Calculated properties

We ran PET-OMat-S (machine-learned potential) on InAl3P2Sb2 [P3m1] and found that its minimum optical phonon frequency ω_min at the Γ point (imaginary modes negative) is 39.53 cm-1.
We ran PET-MAD-S 1.6 (machine-learned potential) on BaSrGa [F-43m] and found that its minimum optical phonon frequency ω_min at the Γ point (imaginary modes negative) is 93.41 cm-1.
When Cu3AgCl4 [I-42m] is calculated with HISS, the minimum optical phonon frequency ω_min at the Γ point (imaginary modes negative) is 37.15 cm-1.
We ran PET-OMat-S (machine-learned potential) on PtIr2Cu [P4/mmm] and found that its minimum optical phonon frequency ω_min at the Γ point (imaginary modes negative) is 90.40 cm-1.